First-principles data

* regular As–As bond with 2 extra F near the interface of As-terminated In0.5Ga0.5As(001) capped by Al2O3, 1.2 Å into the In0.5Ga0.5As from its upper (001) interface with Al2O3, arsenic-terminated (interface 1): HISS (remark: one site in one model; a metastable level in HSE06; the passivant doesn't stay bonded at the defect; the defect moves or rebonds away from this site; includes a wider rearrangement of the stack; the same calculation in HSE06 missed its lab check) transition level above valence band of In0.5Ga0.5As (-1/-2) 0.52 eV